Calculated properties

| compound | system | theory | H-O Mayer bond order (longer reacting bond in the second reactant) |
|---|---|---|---|
| the gas-phase reaction Si(OCH3)3(CH2CH2CH3) + HOSiH2OSiH2OH → Si(OCH3)2(CH2CH2CH3)(OSiH2OSiH2OH) + CH3OH | second reactant: a molecular model of a pair of neighbouring silanols; surface modeled: silica | ωB97X-D3(BJ) | 0.93 |